Simulation summary

Crystal & Symmetry & System & Theory & Remark & Result \\
\hline
yttrium monoselenide & Fm-3m & lattice parameters set to YS values & r²SCAN+SOC & - & DOS within ~0.2 eV of E$_F$ 0.416 states/eV per atom; average electron speed at the Fermi level 9.791 10⁵ m/s \\
orthorhombic CrGa$_2$O$_8$Te & Cmmm, orthorhombic & - & PET-OMat-S (machine-learned potential) & - & arithmetic mean of the Voigt and Reuss shear moduli 78.99 GPa; VRH Young's modulus 206.4 GPa; ν$_H$ 0.306; polycrystalline P-wave velocity 6.988 km/s; S-wave velocity of the polycrystalline material 3.693 km/s; Debye temperature from elastic wave velocities 558.1 K \\
NiAgPd$_2$Sn$_2$ & P3m1 & - & HSE & - & ΔH$_f$ -0.43 eV/atom \\
GeSn$_3$S$_6$Te$_2$ & P3m1 & applied [11-20]–[1-100] shear of +3.38% & SOGGA & doubtful: the average over energy may be far from the value at the Fermi level itself, and can even change the other way & DOS within ~0.4 eV of E$_F$ 0.275 states/eV per atom \\
Ag$_2$MgSiSeTe$_3$ & Cm & - & HSE & - & theoretical direct band gap 1.415 eV \\
VSn2PtSe8 & P3m1 & -1.6% uniaxial strain along [0001] & HSEsol & - & theoretical band gap 0.00 eV \\
W3GaC2 & P63/mmc & - & PET-OMat-S (machine-learned potential) & - & arithmetic mean of the Voigt and Reuss shear moduli 96.88 GPa; VRH Young's modulus 253.9 GPa; c$_{11}$ 339.3 GPa; c$_{12}$ 133.9 GPa; c$_{13}$ 186.9 GPa; c$_{33}$ 317.2 GPa \\
Ag3POTe3 & Cm & - & SCAN & doubtful: it includes the strain energy of another functional's geometry & ΔH$_f$ -0.25 eV/atom \\